Computed values

At the r²SCAN+rVV10 level, R3̄m Ba₃Nb₂O₈(0001) on Fm3̄m PbS(100) shows an interfacial work of separation of 0.51 J/m2, a d_min (film–substrate) of 2.39 Å and an interface dipole potential of -2.17 eV. According to r²SCAN+rVV10, P21/c La2SiO5(010) on F-43m ZnTe(110) has an interfacial work of separation of 0.64 J/m2, a d_min (film–substrate) of 1.89 Å and an interface dipole potential of -0.31 eV. According to r²SCAN+rVV10, F4̄3m ZnTe(110) on Fm3̄m RaF₂(110) has an interfacial work of separation of 0.64 J/m2, a d_min (film–substrate) of 2.02 Å and an interface dipole potential of 1.88 eV. At the r²SCAN+rVV10 level, R3̄m NaLuS₂(0001) on Pmc2₁ ScAlN₂(110) [wurtzite (10-10)] shows an interfacial work of separation of 0.87 J/m2, a d_min (film–substrate) of 2.24 Å and an interface dipole potential of -1.24 eV. At the r²SCAN+rVV10 level, P6̄m2 NbN(101̄0) on P4mm PbTiO₃(100) (remark: this method failed a lab check: work of separation) shows an interfacial work of separation of 0.85 J/m2. According to r²SCAN+rVV10, Hf-terminated SrHfO₃(010) covered by Zr(0001) (remark: this method failed a lab check: a work of adhesion's change between two substrates) has an interfacial work of separation of 1.95 J/m2, a W_adh (upper limit 2 × metal surface energy) of 1.95 J/m2 and a contact angle of 90 °. At the r²SCAN+rVV10 level, Aea2 Si₂CN₄(100) on F4̄3m InSb(100) shows an interfacial work of separation of 0.70 J/m2, a d_min (film–substrate) of 2.11 Å and an interface dipole potential of 1.31 eV. According to r²SCAN+rVV10, Pm3̄m YbPd(111) on P6₃mc CdS(0001)A (remark: this method failed a lab check: work of separation) has an interfacial work of separation of 1.94 J/m2.